- film of tetragonal LaOCl(001) on matlockite-type NdOCl(001): r2SCAN+rVV10 ideal work of separation (W$_{sep}$) 0.748 J/m², minimum interfacial distance 3.15 Å, interfacial dipole shift -0.203 eV